First-principles data

We ran rev-vdW-DF2 on atomic H on the Ni-terminated δ-Ni2Si(100) surface (axes b < a < c, the most weakly bound atom of an adsorbed layer of 9.6 H atoms/nm² (5 per cell), with the others left on the surface, most stable site) (remark: metastable, as a structure with two adatoms bonded lies lower) and found that its vibrational frequency of H in the fixed host (lowest of three modes) is 415 cm⁻¹, its vibrational frequency of H in the fixed host (middle of three modes) is 1095 cm⁻¹ and its vibrational frequency of H in the fixed host (highest of three modes) is 1530 cm⁻¹.